{"formula": "amorphous SiO₂ with a surface OH density of 4.1 nm⁻²", "case": "band of the symmetric Mo-Cl stretch of Cl bonded to Mo (one mode per cell) at the reacting site after the step O-H* + O-MoOCl3* → (O)2MoOCl2* + HCl (earlier: MoOCl4 binds at O-H and loses Cl as HCl), 1.5 nm² supercell", "xc": "rev-vdW-DF2", "remark": "not checked against measurements; one small patch, and a learned potential made the glass; the product may have lower forms; less sure, as it couples to atoms that were held", "infrared intensity I_⊥ (per cell, field perpendicular to the surface plane) [km/mol]": 0.2}